First-principles data

We ran r²SCAN on Ba3ZnTiWO9 (P6_3mc) and found that its electron polaron mass is 3.9 mₑ.
We ran r²SCAN on VRhPdAu (P4mm) and found that its principal EFG component Vzz at the Au site is 4.66 ×10²¹ V/m² and its Au quadrupolar asymmetry parameter ηQ is 0.00.
When BaIrCuZn (R3m) is calculated with r²SCAN, the principal EFG component Vzz at the Ir site is 24.8 ×10²¹ V/m² and the Ir quadrupolar asymmetry parameter ηQ is 0.00.
When CaCuO2 (Cmcm) is calculated with r2SCAN shifted to the HSE06 gap, the Abbe value is 12.
When Ba2Bi2S5 (C2/m) is calculated with HSE06 with spin–orbit coupling, the Seebeck coefficient α at 600 K without doping is 134 uV/K.
We ran HSE06 on a C dopant on an O site (C(O)) in a-O66.67Ge33.33 (avg. over sites) (remark: this method missed its lab check; a learned potential made the glass; only 2 of 6 sites gave a value) and found that its vertical CTL (+2 → +1) vs. VBM is 4.26 eV, its vertical transition level (+2 → +1), depth below the conduction band minimum is 1.02 eV, its vertical CTL (0 → +1) vs. VBM is 2.58 eV and its vertical transition level (0 → +1), depth below the conduction band minimum is 2.57 eV.
We ran r2SCAN+rVV10 on HgBeTe2 (Cm) and found that its rms vibrational amplitude of Hg in the a direction at 298 K is 0.163 Å, its u_rms(Hg) along b at 298 K is 0.171 Å, its rms vibrational amplitude of mercury in the c direction at 298 K is 0.143 Å, its rms vibrational amplitude of Be in the a direction at 298 K is 0.115 Å, its u_rms(Be) along b at 298 K is 0.123 Å and its rms vibrational amplitude of beryllium in the c direction at 298 K is 0.121 Å.
When MnPd2Zn (P4/mmm) is calculated with r2SCAN with spin–orbit coupling, the local orbital moment on Mn for spin quantisation along the c axis is 0.012 μ_B, the local orbital moment on Pd for spin quantisation along the c axis is 0.017 μ_B, the orbital moment μL of Mn for spins parallel to the a axis is 0.010 μ_B and the orbital moment μL of Pd for spins parallel to the a axis is 0.017 μ_B.